crystal & case & method & remark & highest harmonic eigenfrequency of the guest with the glass immobilised [cm-1] & guest harm. vib. freq. (2nd highest, glass fixed) [cm-1] & 3rd highest harmonic frequency from the guest-only partial Hessian [cm-1] \\
\hline
amorphous phase of ZrO2 & one Ar atom, solute at rest in its lowest-energy site in one amorphous cell, centred 2.11 Å from the nearest atom of the solute-free host, minimum solute–host separation r(Ar–O) = 2.64 Å & r2SCAN+rVV10 & a learned potential made the glass; bonds of the glass change & 210 & 160 & 150 \\